Simulation summary

SrLaCoMnO₆ [#8] by r²SCAN+U => hole effective mass along [010] 0.58 m₀, hole effective mass along the c axis 0.74 m₀, hole effective mass along a* 47 m₀
FeTe3O7Cl [P21/c] by r²SCAN+U+rVV10 => hole effective mass at 8° from the c axis 2.9 m₀, hole effective mass along [010] 4.5 m₀, hole effective mass m_h* at 8° from the (100) normal 16 m₀
Nd₂MoTe₃O₁₂ [#62] by r²SCAN+rVV10 => hole effective mass along [010] 1.6 m₀, hole effective mass along the c axis 7.3 m₀, hole mass along the a-axis 37 m₀
Li₄Mn₃Cr(PO₄)₄ [#6] by r²SCAN+U => hole effective mass along [010] 1.2 m₀, hole mass along the a-axis 49 m₀